DFT results

MgNbCo₂(110) surface (Fm3̄m), 6.3-Å-thick slab by DFT-HSE06 → electronic density of states near the Fermi level (within about 0.2 eV) 0.461 states/eV per atom, spin polarization P close to the Fermi level -26.47 %, highest spin moment of any atom 1.775 μ_B
CsAuNH₃ (C2/c), Ba substitutional on Cs (BaCs), 1 in every 8 substituted by AM05 (remark: doubtful) → total spin moment ms of the cell 0.176 μ_B, highest spin moment of any atom 0.040 μ_B
BaPtZn(112̄0) surface (P6̄m2), 4.4-Å-thick slab by MACE-MPA-0 (machine-learned potential) → surface energy γ 0.56 J/m^2
RhNi₃(100) surface (Pmmn), 8.2-Å-thick slab by DFT-HSE06 (remark: doubtful: the run may have ended in a false, metastable or unconverged electronic or spin state) → electronic density of states near the Fermi level (within about 0.2 eV) 0.299 states/eV per atom, spin polarization P close to the Fermi level -12.27 %, highest spin moment of any atom 1.172 μ_B
LaIrIn2 (Cmcm), (010) surface, 5.1 Å film by DFT-HSE06 → work function Φ 2.93 eV
Ag₆TaNbTe₈ (P4̄m2), Ni substitutional on Ag (NiAg) (site 1 of 3), 1 in every 12 substituted by DFT-HSE06 → total spin moment ms of the cell 1 μ_B, highest spin moment of any atom 0.909 μ_B
monoclinic zinc molybdate, Sn substitutional on Mo (SnMo), 1 in every 4 substituted by DFT-HSE06 → unit cell dimension a 4.709 angstrom, lattice parameter b 5.789 angstrom, lattice parameter c 4.996 angstrom, average bond length at the dopant site (4 nearest neighbors) 2.021 angstrom, relative variation of the volume per atom 3.225 %
bismuth niobate (BiNbO₄) (C2/c), Mo substitutional on Nb (MoNb), 1 in every 4 substituted by r²SCAN+D3(BJ)-ATM → energy of substitution 3.13 eV
Pt2Ni5Al7 (P2/m) by BEEF-vdW → electronic density of states near the Fermi level (within about 0.4 eV) 0.410 states/eV per atom
GaAl₅P₃As₃ (Pmm2), neutral missing P atom (VP) (site 2 of 3), 24-atom supercell, referenced to the pure elements by DFT-PBEsol → defect formation enthalpy ΔHf 3.92 eV
TaIr(100) surface (Pmma), 20.6-Å-thick slab by DFT-HSE06 (remark: doubtful: it includes the strain energy of another functional's geometry) → surface energy γ 2.41 J/m^2
V3W (Fm-3m), neutral V-on-W antisite, 32-atom cell by vdW-DF-cx (remark: doubtful: the average over energy may be far from the value at the Fermi level itself, and can even change the other way) → electronic density of states near the Fermi level (within about 0.4 eV) 1.403 states/eV per atom
CaRhN (P42/mmc) by DFT (LDA) → electronic density of states near the Fermi level (within about 0.4 eV) 0.432 states/eV per atom
TiNb₄C₄ (I4/m) by HSE12s → calculated bandgap energy 0.00 eV
La₂CoIn (Cmcm) by DFT-r2SCAN → average volume per atom 27.2 Å3/atom
Y3Zn2Ga4 (C2/m), Ta substituting for Y (site 2 of 2), 1 in 9 by DFT-PBEsol → electronic density of states near the Fermi level (within about 0.4 eV) 0.467 states/eV per atom
CrS2 (R3m), sheet, 4 layers by HISS (remark: doubtful) → EA 5.49 eV
Ga₆P₅As (P2), neutral missing Ga atom (VGa) (next to 1 As and 3 P), 24 atoms/cell by MN15-L → calculated largest eigenvalue gap in the neighborhood of the Fermi level 1.385 eV, calculated energy of the lowest unoccupied state relative to the highest occupied state 0.000 eV
Ba₄MnCuSi₆ (Fmm2) by r²SCAN+rVV10 (remark: not the ground state) → formation energy per atom -0.47 eV atom⁻¹
Cs₂U₂O₆BrCl (Pm) by DFT-HSE06 → calculated bandgap energy 3.72 eV
moncheite (platinum ditelluride), Ni substitutional on Pt (NiPt), 1 in every 9 substituted by DFT (LDA) (remark: doubtful: it includes the strain energy of another functional's geometry) → energy of substitution 0.54 eV
Ba₅Sb₄(001) surface (Cmce), 9.0-Å-thick slab by PET-OMat-S+D3(BJ) (machine-learned potential) → surface energy γ 0.51 J/m^2
MgGd₃AlS₇ (P6₃), neutral interstitial S (Sᵢ), 24 atoms/cell by DFT-HSE06 → calculated largest eigenvalue gap in the neighborhood of the Fermi level 2.545 eV, calculated energy of the lowest unoccupied state relative to the highest occupied state 2.545 eV, total spin moment ms of the cell 42 μ_B, highest spin moment of any atom 7.017 μ_B
In₂Ga₂BAs₅(100) surface (I4̄m2), 4.0-Å-thick slab by optB88-vdW → E_vac − E_VBM 4.69 eV
MgMn₂SnO₆ (R3) by DFT-HSE06 → calculated energy of the lowest unoccupied state relative to the highest occupied state 1.286 eV, highest spin moment of any atom 4.235 μ_B
Sc2PdCu (Fm-3m), neutral Cu vacancy, 32-atom cell, from the pure elements by DFT-PBEsol → defect formation enthalpy ΔHf 0.99 eV
BaV3O8 (P21/m), N substituting for O (site 3 of 6), 1 in 32 by DFT-PBEsol → calculated largest eigenvalue gap in the neighborhood of the Fermi level 1.101 eV, calculated energy of the lowest unoccupied state relative to the highest occupied state 0.000 eV
Hf₂Ti₂VN₅ (R3̄m), neutral missing N atom (Va_N) (next to 3 Ti and 3 V), 40-atom supercell, referenced to the pure elements by DFT-PBEsol → defect formation enthalpy ΔHf 1.81 eV
V₃Ru₂Fe₂ (R3̄m) by r²SCAN-L → calculated bandgap energy 0.00 eV
Ti₅C₄O(001) surface (Immm), 22.8-Å-thick slab by DFT-r2SCAN → work function Φ 3.48 eV
niobium oxyphosphate (NbPO₅) (P4/nmm), Ta substitutional on Nb (TaNb), 1 in every 4 substituted by DFT-HSE06 → calculated largest eigenvalue gap in the neighborhood of the Fermi level 4.864 eV, calculated energy of the lowest unoccupied state relative to the highest occupied state 4.864 eV
IrRhCo₂(100) surface (I4̄m2), 3.6-Å-thick slab by vdW-DF-cx → work function Φ 4.67 eV